First-principles data

Within LAK, ordered Hf0.25Ti0.75Si [P21/m, monoclinic] (-0.75% uniaxial deformation along [100]) is found to have a density of electronic states g(E) within roughly 0.4 eV on either side of the Fermi level of 0.334 states/eV per atom.